α-quartz SiO2 (space group P3221), Bi on Si's site, net spin 1 μB at charge 0 and 0 μB at charge -1
functional: DD-r²SCAN
remark: one vibration describes it poorly; such values missed their lab check
electron–phonon coupling strength (Huang–Rhys factor) in charge state 0, from the geometry of charge state -1: 46
effective phonon energy ħΩ in charge state 0, along the 0/-1 configuration coordinate: 27 meV
electron–phonon coupling strength (Huang–Rhys factor) in charge state -1, from the geometry of charge state 0: 42
effective phonon energy ħΩ in charge state -1, along the 0/-1 configuration coordinate: 31 meV
photoluminescence linewidth at 0 K for recombination of a valence-band hole with the defect in charge state -1: 0.50 eV

β-Si₃N₄, interstitial C atom (Cᵢ), total magnetic moment 1 μB for q = +1 and 2 μB for q = 0, metastable configuration at q = 0
functional: HISS
remark: one vibration describes it poorly; such values missed their lab check
electron–phonon coupling strength (Huang–Rhys factor) in charge state +1, from the geometry of charge state 0: 17
effective phonon energy ħΩ in charge state +1, along the +1/0 configuration coordinate: 86 meV
effective phonon energy ħΩ in charge state 0, along the +1/0 configuration coordinate: 47 meV

baddeleyite-type HfO₂, P replacing Hf (PHf), total magnetic moment 0 μB for q = +1 and 1 μB for q = 0, metastable configuration at q = +1
functional: DD-r²SCAN
remark: one charge is never the lowest (negative U); one vibration describes it poorly; such values missed their lab check
electron–phonon coupling strength (Huang–Rhys factor) in charge state +1, from the geometry of charge state 0: 40
effective phonon energy ħΩ in charge state +1, along the +1/0 configuration coordinate: 70 meV
effective phonon energy ħΩ in charge state 0, along the +1/0 configuration coordinate: 33 meV

monoclinic ZrO2 (space group P21/c), Os on Zr's site, net spin 0 μB at charge -2 and 1 μB at charge -3, in a metastable form at charge -2
functional: HISS
remark: a lower electronic state was found; one charge is never the lowest (negative U); one vibration describes it poorly; from an extrapolated curve; such values missed their lab check
electron–phonon coupling strength (Huang–Rhys factor) in charge state -3, from the geometry of charge state -2: 150